DFT results

compound & symmetry & case & functional & remark & result \\
\hline
removal of one fluorine atom from an isolated SnH2F molecule to leave SnH2 & - & - & B2GP-PLYP-D3(BJ)//ωB97X-D3(BJ) & not checked against measurements & dissociation energy at 0 K 3.83 eV \\
pristine Au(111) & - & ordered monolayer of the thiol C12H10S (R-SH → RS* + ½ H2, R = biphenyl-4-yl), 3.43 × 10¹⁴ molecules/cm², 1 per cell & BEEF-vdW on rev-vdW-DF2 geometries & not checked against measurements; without the metal adatoms that real thiolates bind; without the herringbone reconstruction & reaction energy per molecule relative to the uncoated surface and gas-phase molecules (negative = favorable) -0.56 eV \\
an adatom of Bi on free-standing monolayer 1T-HfSe2 & - & - & r2SCAN+rVV10 & such values missed their lab check & (2+/+) thermodynamic transition level above the valence band edge -0.02 eV; (2+/+) thermodynamic transition level below the conduction band edge 0.98 eV; CTL (+2/+1) w.r.t. vacuum -5.92 eV; (+/0) thermodynamic transition level above the valence band edge 0.71 eV; (+/0) thermodynamic transition level below the conduction band edge 0.24 eV; CTL (+1/0) w.r.t. vacuum -5.18 eV \\
gas-phase reaction Ti(OEt)4 → Ti(OH)(OEt)3 + C2H4 & - & - & transition-state theory on ωB97M-V//PBE0-D3(BJ) & not checked against measurements & log10 k∞ (s⁻¹) at 200 °C -16.1; log10 k∞ (s⁻¹) at 300 °C -10.9; log10 k∞ (s⁻¹) at 400 °C -7.2 \\
cubic diamond (carbon) & - & substitutional cobalt impurity, +1 charge state, excluding phonon scattering by free carriers & HSE06 (partly with r2SCAN force constants) + T-matrix and Boltzmann transport & the same calculation in r2SCAN missed its lab check on dopants that give free carriers; from a small supercell, whose images affect the defect strongly & critical defect concentration for a 10% drop in κ_L at 300 K 1.6e+18 per cm³; critical defect concentration for a 50% drop in κ_L at 300 K 2.5e+19 per cm³ \\
gaseous GaI2 & - & - & PBE0-D3(BJ) & - & R(Ga-I), central atom-ligand 2.529 Å; IAO atomic charge at the Ga centre 0.22 e; QTAIM atomic charge q(Ga) at the central atom 0.76 e \\
Cu2O(100) surface bearing 5.6 bridging OH groups per nm², representing the native oxide of copper & - & reaction O-H* + Mo(NMe2)4 → O-Mo(NMe2)3* + HNMe2 (Mo(NMe2)4 = tetrakis(dimethylamido)molybdenum), 1.43 nm² supercell & optB88-vdW//r2SCAN+rVV10 & not checked against measurements & energy of the adsorbed products relative to the separated reactants -1.75 eV; reaction energy including product desorption, relative to the separated reactants -1.26 eV; energy required to desorb the gaseous product 0.50 eV \\
amorphous InGaZnO4 with 6.9 OH per nm² & - & band of the O-H stretch of OH bonded to two Zn (the higher in wavenumber of 2 such; one mode per cell), 1.2 nm² cell & PBEsol & one small patch, and a learned potential made the glass & average length of the bonds undergoing the stretching vibration 0.971 Å \\
NiI adsorbed on the Al/Ni-terminated NiAl(110) surface & - & - & rev-vdW-DF2 & this method missed its lab check & E_f [reference phases: Ni(s), HI(g), H2(g)] -0.82 eV \\
amorphous phase of In-Ga-Zn-O with 2:3:1 cation stoichiometry & - & H atom (neighbours Ga at 1.63 Å (which has 3 O), In at 2.07 Å (4 O); nearest O at 2.61 and 2.69 Å) at an O vacancy holding one H (charge 0; as H on metal; the missing O was bonded to 1 In and 2 Ga; nearest metals Ga at 1.9 Å, In at 1.9 Å, Ga at 2.1 Å, Ga at 3.1 Å and Ga at 3.6 Å) & HSE06 on r2SCAN geometries & a learned potential made the glass; this form is never the stable one in HSE06 & s-projected atomic spin population (PAW sphere) 0.023 electrons \\
bare Al(111) & - & surface Al atom (bonded to H and 6 Al; 0.4 Å above the adsorbate-free surface's top heavy atom) beside reacted HBr (split into Br (on Al) and H (on Al)), coverage 0.91 per nm² & r2SCAN ΔSCF on r2SCAN+rVV10 geometries & its lab check passed, but had no case like this; other products may be lower & aluminum 2p3/2 electron binding energy below the Fermi level after calibration against a single experimental peak 72.42 eV; Al 2p3/2 binding energy shift relative to the substrate peak -0.23 eV; Al 2p3/2 core-level shift excluding final-state screening, relative to the same line of the substrate -0.30 eV; relaxation contribution to the Al 2p3/2 chemical shift with respect to the substrate peak 0.07 eV \\
Si2ON2 & Cmc21 & Na on Si's site & DD-RSH-CAM & this charge state isn't settled & d_NN(Na–O) at q = -1 2.02 Å; Na dopant offset from the lattice site at q = -1 1.99 Å; d_NN(Na–O) at q = -2 1.96 Å; Na dopant offset from the lattice site at q = -2 0.50 Å; d_NN(Na–O) at q = -3 1.98 Å; Na dopant offset from the lattice site at q = -3 0.32 Å \\
amorphous phase of In-Ga-Zn-O with 3:1:2 cation stoichiometry & - & Zn atom (bonded to 4 O; 2.86 Å from the defect) at an O vacancy (charge +2; the missing O was bonded to 1 In and 2 Zn; nearest metals Zn at 2.2 Å, In at 2.6 Å, Zn at 2.9 Å, Zn at 3.2 Å and In at 3.2 Å) & HSE06 on r2SCAN geometries & such values missed their lab check; a learned potential made the glass & ⁶⁷Zn NMR quadrupolar coupling parameter C_Q -22.2 MHz \\
wurtzite AlN & P63mc & O on N's site next to a vacancy of Al, charge -1, spin 1/2, about C1 symmetry, nucleus: Al with 4 N at 1.87 to 1.89 Å, 1.88 Å from the atom with the most spin & HSE06 & - & integrated spin magnetization in the atom's Voronoi volume 0.003 electrons; s-projected spin magnetization within the atom's PAW sphere -0.003 electrons; spin-up minus spin-down p occupation in the atom's PAW sphere -0.004 electrons; atomic d spin population ρ_d (PAW sphere) 0.005 electrons \\
dissociative electron capture by gaseous Ru(CO)4(PF3) to form the Ru(CO)4⁻ anion and neutral PF3 & - & - & r2SCAN-D4//ωB97X-D3(BJ) & not checked against measurements & thermodynamic energy threshold E_thr at 0 K -0.62 eV \\
monoclinic HfO2 & P21/c & C on O's site next to a vacancy of O, in its lowest form at each charge & HSE06 & the supercell may bias an open shell's anisotropy; not checked against measurements & lowest eigenvalue of the elastic dipole tensor in charge state -1, with the Fermi level at the VBM (positive for lattice expansion) 3.1 eV; intermediate principal value of the elastic dipole tensor (positive = expansive) for charge state -1, Fermi level at the VBM 4.1 eV; highest principal component of the elastic dipole tensor, P_max (charge state -1, Fermi level at the valence band maximum, positive for expansion of the host) 8.8 eV \\
reaction CH2* + O* → CH* + OH* on the Ir(211) surface & - & - & rev-vdW-DF2 & - & C-H separation at the saddle point for the dissociating bond 1.36 Å; H–O distance in the transition state, forming bond 1.31 Å; absolute value of the transition-state imaginary frequency, frozen slab 1574 cm-1; q_ads(TS), net Bader charge -0.88 e; zero-point energy correction to the forward activation energy -0.15 eV \\
reaction Ti(N(CH3)2)4* → Ti(N(CH3)2)3* + N(CH3)2* on Si-terminated C54-TiSi2(111) precovered with 8.8 Si per nm² & - & surface cell area 1.82 nm² & harmonic transition-state theory on RPBE//rev-vdW-DF2 & the surface itself rearranges; the barrier may be far too high, as the path may not begin at the reactant's lowest pose; the search may have missed a lower arrangement of the layer; DFT didn't follow the whole path & log10 of the backward rate constant in site⁻¹ s⁻¹ at 300 °C and unit coverages 8.8 \\
gas-phase dissociative ionization e⁻ + SnEt → Sn⁺ + C2H5 + 2 e⁻ & - & - & CCSD(T)//ωB97X-D3(BJ) & not checked against measurements & thermodynamic energy threshold E_thr at 0 K 9.17 eV \\
HfO2, tetragonal, S.G. P42/nmc, 18.8% of cation sites occupied by Ti & - & σ = 0, single SQS configuration, Hf26Ti6O64 & r2SCAN+rVV10 & not checked against measurements; the tetragonal cell is distorted, and is tetragonal only on average; the cell is held, and may deform if free & ε_∞ (mean) 5.00 \\
Co(H2NSO3)(H2O)5⁺ (aq) & - & octahedral, quartet, ligand bound by 1 amide N; ligand, in any protonation state: sulfamate & B3LYP-D4/C-PCM with no outer waters & - & bond length from Co to the ligand's amide N 2.218 Å; Co–O_w bond distance 2.121 Å \\
polar Pca2₁ phase of Hf0.5Zr0.5O2 with 3.12 cat.% Gd and F on 1.56% of anion sites & - & σ = 0, single SQS configuration, Zr16Hf15GdO63F & r2SCAN & not checked against measurements & a-axis lattice constant 5.277 Å; unit-cell parameter b 5.065 Å; lattice constant c 5.094 Å \\
elementary step SiCl2F2* → SiCl2F* + F* on the Si-terminated (011) surface of PtSi (axes b < a < c) & - & - & harmonic transition-state theory on RPBE//rev-vdW-DF2 & the reactant is unbound in this method, so this means little & decadic logarithm of the forward rate coefficient in s⁻¹ at 200 °C 1.7; decadic logarithm of the forward rate coefficient in s⁻¹ at 300 °C 3.6; decadic logarithm of the forward rate coefficient in s⁻¹ at 400 °C 4.9 \\
As substituting for Si at the Σ5 (310)[001] symmetric tilt grain boundary in diamond-cubic Si & - & charge 0, one solute atom per 0.94 nm² & r2SCAN & not checked against measurements; a carrier is delocalized, so it depends on the cell's size & ΔE_seg for the most stable segregation site, bulk Si substitutional reference (negative = attractive) -0.14 eV \\
gas-phase reaction Pt(MeCp)(CH3)3 → Pt(MeCp)(CH3)2 + CH3 & - & - & a collision-limit estimate on PBE0-D3(BJ) with Lindemann falloff & not checked against measurements & log10 of the upper-bound first-order rate constant (s⁻¹) at 300 °C under 100 Pa of N2 -0.4 \\
gaseous InMe3(OMe2) & - & name: (dimethyl ether)trimethylindium & ωB97X-D3(BJ) & - & central atom–ligand distance d(In–C) 2.161 Å; In–O distance 2.407 Å; narrowest C–In–C angle 119 degrees; maximum C-In-C angle 120 degrees; smallest carbon–indium–oxygen angle 94 degrees; θ_max(C–In–O) 95 degrees \\
reaction 3 IrCp(CO)2(g) + 5/2 SiH2Cl2(g) → Ir3Si(s) + 3 CpH(g) + 3/2 SiCl2(g) + 6 CO(g) + 2 HCl(g) & - & - & RPBE//rev-vdW-DF2 & this method missed its lab check, putting depositions too far uphill & reaction energy (electronic) 5.69 eV; reaction free energy at 200 °C with each gas at 1 bar 0.61 eV; reaction free energy at 300 °C with each gas at 1 bar -0.38 eV; reaction free energy at 400 °C with each gas at 1 bar -1.35 eV \\
bare W(110) surface & - & reaction BuCN → C5H8N* + H* (by C-H scission; BuCN = pentanenitrile), 1.13 nm² supercell & r2SCAN+rVV10 & not checked against measurements & energy of the adsorbed products relative to the separated reactants -4.50 eV \\
ordered Hf0.5Zr0.5O2 & No. 7 & strontium incorporated on the hafnium sublattice, chemically ordered alloy, most stable configuration at every charge state & r2SCAN & not checked against measurements & P_min (q = 0), lowest principal value of the elastic dipole tensor P_ij (P > 0 for expansion) 15.3 eV; P_2 (q = 0), elastic dipole tensor eigenvalue with P_1 ≤ P_2 ≤ P_3 (positive for expansion) 18.8 eV; elastic dipole tensor, max. principal value (q = 0, > 0 for expansion) 25.1 eV \\
gaseous GaClI & - & name: chloroiodogallium & r2SCAN-D4//ωB97X-D3(BJ) & not checked against measurements; probably a little low, as the bonds to iodine come out too short & VEA 2.32 eV; vertical detachment energy (VDE) of the anion 3.39 eV \\
SiHN(C(CH3)(NCH3))(CH3) adsorbed on Si-terminated IrSi(011) (axes b < a < c) & - & - & rev-vdW-DF2 & this method missed its lab check & E_f (vs. CH4(g), NH3(g), SiH4(g), H2(g)) 1.07 eV \\
hafnium silicate & No. 141 & hafnium vacancy, total spin moment of 2 μB in the +2 charge state and 1 μB in the +1 charge state, with a metastable structure in the +1 charge state & HISS & such barriers missed their lab check, and real ones can be far lower & classical h⁺ capture barrier (CCD curve crossing, q_initial = +1) 0.01 eV; Marcus activation energy for hole capture by the defect in charge state +1 0.01 eV \\